DFT results

amorphous In₂O₃ (a-In₂O₃), In atom (bonded to 6 O; 2.37 Å from the defect) at an O vacancy (charge +2; the missing O was bonded to 4 In; nearest metals In at 2.4 Å, In at 2.4 Å, In at 2.4 Å, In at 2.5 Å and In at 3.1 Å) by HSE06 on r²SCAN geometries (remark: such values missed their lab check, which had only other elements; a learned potential made the glass) → ¹¹⁵In NQCC (C_Q) -110 MHz
transformation of H₃PO₄ plus Sn(OH)(OSnOH) into P(O)(OH)₂(OSnOH) plus Sn(OH)₂ under aqueous conditions, purely implicit solvation in pure water, undissociated molecules at 1 M by PBE0-D3(BJ)/SMD//B3LYP-D4 (remark: checked against only a few measurements) → change in Gibbs energy on reaction at 25 °C -47.8 kJ mol⁻¹
the gas-phase dissociation CoCp(SMe2)⁺ → Co(SMe2)⁺ + Cp by ωB97M-V//ωB97X-D3(BJ) (remark: not checked against measurements) → 0 K dissociation energy 3.42 eV
rutile TiO2 with 2 In for Ti and 1 Mo for Ti in 16 formula units, lowest arrangement found, stress-free, space group P1, the ideal rutile cell's axes a ≤ b by LDA (remark: not checked against measurements; the rutile cell can't hold a distortion that may lower it) → a-axis lattice constant 4.594 Å, cell length b 4.610 Å, c-axis lattice constant 2.966 Å, formula unit volume Vfu 31.41 Å3, maximum lattice angle deviation from 90° 0.6 degrees
a-InGaZnO₄ terminated by OH at an areal density of 6.9 nm⁻², band of the umbrella of CH3 bonded to N (mixed with the antisymmetric deformation of CH3 bonded to Si; 2 modes per cell) at the reacting site before the step O-H* + O-SiMe2(NMe2)* → (O)2SiMe2* + HNMe2 (earlier: SiMe2(NMe2)2 binds at O-H and loses NMe2 as HNMe2), cell area 1.2 nm² by r²SCAN+rVV10 (remark: such values missed their lab check in r2SCAN+rVV10; one small patch, and a learned potential made the glass) → harmonic vibrational frequency (intensity-weighted average) 1438 1/cm, harmonic frequency with H replaced by D 1078 1/cm
precursor complex in the gas-phase ligand metathesis of WOF₄ with Al(CH₃)₂Cl giving WOClF₃ and Al(CH₃)₂F, singlet state by ωB97M-V//ωB97X-D3(BJ) (ωB97X-V for some structures) (remark: not checked against measurements) → H(298 K) − ΣH(free reactants, 298 K) -70.1 kJ mol⁻¹
indiffusion of atomic oxygen at the nickel/silicon-terminated NiSi(010) surface, cell convention b < a < c, O, 1.7 nm⁻², most stable site with depth d ≤ 2.15 Å → most stable site with 2.15 Å ≤ d ≤ 4.3 Å by rev-vdW-DF2 + harmonic transition-state theory (remark: not checked against measurements; rough, as the saddle is mainly a motion of other atoms; the saddle leads to a state with a displaced host atom) → log10 k (k in s⁻¹) at 200 °C 5.9, log10 k (k in s⁻¹) at 300 °C 7.1, log10 k (k in s⁻¹) at 400 °C 8.0
amorphous In-Ga-Zn-O (In:Ga:Zn = 1:4:1), Zn atom (bonded to 4 O; 3.30 Å from the defect) at an O vacancy (charge +2; the missing O was bonded to 2 Ga and 2 Zn; nearest metals Ga at 2.0 Å, Zn at 2.4 Å, Ga at 2.8 Å, Zn at 2.9 Å and Zn at 3.3 Å) by r2SCAN (remark: not checked against measurements; a learned potential made the glass; without the cell's charged background, about 0.2 eV higher per unit of positive charge; with the core hole its sign may differ) → initial-state chemical shift of the Zn 1s binding energy from its mean in the defect-free film 0.17 eV, initial-state Zn 1s core-level shift (CLS) from the same atom's binding energy in the pristine structure 0.19 eV